Compound & Symmetry & System & Method & Remark & Result \\
\hline
triclinic Li$_{2}$AlGaSeTe$_{3}$ & P1, No. 1 & - & AM05 & - & volume per atom 28.3 Å³/atom \\
tetragonal intermetallic La$_{5}$Cu$_{4}$Zn & P4/mmm, No. 123 & (110) facet, 7.6 Å film & r2SCAN+D4 & - & work function φ 2.92 eV \\
Ta2WGe3Si3 & C2 & neutral Ta vacancy, 27-atom cell, from the pure elements & MACE-MPA-0 (machine-learned potential) & - & energy of formation 2.31 eV \\
triclinic Sn$_{5}$SiGe$_{6}$ & P1, No. 1 & Bi-for-Sn substitution (Bi$_{\mathrm{Sn}}$) (next to 3 Ge and 1 Sn), 1 in 10 & rev-vdW-DF2 & doubtful: it includes the strain energy of another functional's geometry & energy of substitution 0.53 eV \\
monoclinic Mg$_{2}$SeTe & Cm, No. 8 & Cu-for-Mg substitution (Cu$_{\mathrm{Mg}}$) (site 4 of 4), 1 in 16 & PET-OMat-S (machine-learned potential) & - & energy of substitution 2.33 eV \\
orthorhombic manganese boride (MnB) & Cmcm, No. 63 & Ni-for-Mn substitution (Ni$_{\mathrm{Mn}}$), 1 in 12 & HSE06 & - & density of states within about 0.4 eV of the Fermi energy 0.252 states/eV per atom; near-E$_{F}$ spin polarization -20.38 %; M$_{tot}$ per cell 32.45 Bohr magnetons; largest single-site spin moment (m$_{max}$) 3.260 Bohr magnetons \\
rhombohedral intermetallic NiAgCu$_{2}$ & R$\bar{3}$m, No. 166 & (11$\bar{2}$0) facet, 5.2 Å film & PET-OMat-S (machine-learned potential) & - & surface energy γ 1.38 J/m^2 \\
orthorhombic Ge$_{9}$C & Imm2, No. 44 & (100) facet, 3.8 Å film & HSE06 & - & computed direct band gap 1.333 eV \\
chalcopyrite LiAlTe$_{2}$ & - & Ga-for-Al substitution (Ga$_{\mathrm{Al}}$), 1 in 16 & HSE06 & - & energy of substitution 0.42 eV \\
monoclinic scandium aluminum nitride (Sc$_{6}$AlN$_{7}$) & C2/m, No. 12 & - & r2SCAN+D3(BJ) & - & directionally averaged hole effective mass (harmonic mean) 0.375 m_0 \\
rhombohedral barium vanadium fluoride (BaVF$_{6}$) & R$\bar{3}$m, No. 166 & - & r2SCAN+rVV10 & - & computed band gap 0.73 eV \\
tetragonal zirconium telluride (ZrTe) & P4/nmm, No. 129 & 2D form, 3 layers & r2SCAN+D3(BJ) & - & ⟨d$_{NN}$⟩ 2.940 Å; thickness t measured between outermost atomic centres 18.39 Å; avg. interlayer spacing 7.064 Å \\